{"compound": "amorphous SiO2 with 4.1 OH per nm²", "system": "reaction O-H* + SiHCl3 → O-SiCl3* + H2, 1.45 nm² cell, gas at 10 Pa", "method": "transition-state theory on ωB97M-V//r²SCAN+rVV10", "remark": "r2SCAN+rVV10 missed its lab check on sticking probabilities; one patch of a glass that a learned potential made; the slab has a lower form; with estimated vibrations", "log10 of the site-normalized net reaction rate in s⁻¹ at 150 °C, with competing channels neglected": -10.5, "log10 of the site-normalized net reaction rate in s⁻¹ at 250 °C, with competing channels neglected": -8.8, "log10 of the site-normalized net reaction rate in s⁻¹ at 350 °C, with competing channels neglected": -7.6, "log10 of the site-normalized net reaction rate in s⁻¹ at 450 °C, with competing channels neglected": -6.8}